{"formula": "titanium trialuminide", "sg": "I4/mmm, No. 139", "case": "tI8 D0₂₂, stretched along [001] under uniaxial stress", "xc": "RPBE", "remark": "past the first instability in r2SCAN", "tensile Cauchy stress σ at a strain of 22.5% [GPa]": 23.1, "tensile Cauchy stress σ at a strain of 25% [GPa]": 23.5, "tensile Cauchy stress σ at a strain of 27.5% [GPa]": 23.6, "tensile Cauchy stress σ at a strain of 30% [GPa]": 23.4, "tensile Cauchy stress σ at a strain of 32.5% [GPa]": 22.8}
{"formula": "polar o-HfO2 with 3.12% of the cations replaced by Be and 1.56% of the O sites left vacant as compensation", "case": "(111) film, -2% biaxial strain, one Hf31BeO63 SQS, lowest-barrier unconstrained switching path found, 32 f.u.", "xc": "r²SCAN+rVV10", "remark": "not checked against measurements", "energy barrier for polarization reversal [meV per formula unit]": 36.1}
{"formula": "oxygen vacancy in 3:1:2 amorphous In-Hf-Zn oxide (In:Hf:Zn cation ratio)", "case": "site-averaged", "xc": "HSE06 + transition-state theory with r²SCAN prefactors", "remark": "a learned potential made the glass; not checked against measurements", "log10 vacancy hopping rate [s⁻¹], lowest-Ea jump, charge +2, 100 °C": 5.5}
{"formula": "Langmuir–Hinshelwood step SiBr* + H* → HBr* + Si* on Si-terminated Mo5Si3(110)", "xc": "RPBE//rev-vdW-DF2", "remark": "not checked against measurements", "ΔE_rxn (species adsorbed separately) [eV]": 1.72}